r2SCAN gives the (100) face of ScHf4N4 (space group I4/m, tetragonal) a surface energy γ of 2.05 J/m2.